Y4ZrRuRhN [Cc]
functional: DFT-r2SCAN
magnetic moment: 0.00 μB per atom

Hf3CO4 [Cmcm]
functional: DFT-r2SCAN
magnetic moment: 0.00 μB per atom